Calculated properties

We ran PET-OMAD, quasi-harmonic to first order, on a structure that the potential relaxed and DFT didn't on SrCdSbH in P4/nmm and found that its MLIP-predicted mode-averaged Gruneisen parameter at T = 300 K is 1.71 and its thermal pressure coefficient αK_T at 300 K (MLIP) is 2.67 MPa/K.